DFT results

Cu (space group Fm-3m), (110) surface, 13.9 Å film
functional: DFT-PBEsol
γ_surf: 1.86 J/m²
measured: Cu (Fm-3m): mean surface energy = 1.725 J/m² (crystal-vapor)

HgZnSSe (space group P3m1)
functional: Stillinger-Weber (force field)
atomic volume: 23.9 Å³/atom

MgCdSSe(11-20) (space group R3m), d_slab = 8.3 Å
functional: LAK
electron affinity (EA): 3.63 eV

Ir2P, (111) film, about 10 Å thick
functional: DFT-PBE
near-Fermi-level density of states (DOS, window half-width ≈ 0.2 eV): 0.339 states/eV per atom

MgCd3S2Se2 (space group Cm)
functional: GLLB-SC
reciprocal of the direction-averaged inverse hole effective mass: 0.385 m_e

CoSi₂ (cobalt disilicide) (space group I4/mmm), neutral point defect Coᵢ, biaxially strained by -1.2% in the (001) plane, cell of 24 atoms
functional: DFT-PBE
maximum host-atom displacement Δr_max: 0.095 Å

Sc₂H₃F₃ (space group R32), point defect S(F), 1/12 substitution
functional: DFT-PBE
total magnetic moment per cell: 1 μ_B
highest spin moment of any atom: 0.213 μ_B

CoNiSi₄ (space group R-3m)
functional: DFT-PBEsol
near-Fermi-level density of states (DOS, window half-width ≈ 0.2 eV): 0.179 states/eV per atom